According to r2SCAN meta-GGA, PtTc₂Hf₃ in P4/mmm has a ΔHf of -0.81 eV/atom. At the DFT-LDA level, FeSi-type cobalt monosilicide shows a magnetic moment per atom of 0.00 Bohr magnetons per atom.